Calculated properties

When a Nb atom occupying a Ta lattice site (NbTa) (next to 4 S and 2 Se) in Ta₃MoS₆Se₂ (Imm2, orthorhombic) (1 out of 6) is calculated with HSE06+D3(BJ) (remark: doubtful: the cells may differ in a second way, such as a distortion that only some of them made, so their differences needn't come from the stated change), the substitutional energy is -0.10 eV.
We ran r²SCAN on W substituting for Sb in Y8Sb3Te4S (R-3m) (1 in 6) and found that its substitutional energy is 5.61 eV.
We ran r2SCAN+rVV10 on a Rh atom occupying a Pt lattice site (RhPt) in Pt₃In₂ (P6₃/mmc, hexagonal) (1 out of 24) (remark: doubtful) and found that its substitutional energy is 0.48 eV.
When Te substituting for S in Be2SSe (P-4m2) (1 in 16) is calculated with r²SCAN, the substitutional energy is 1.97 eV.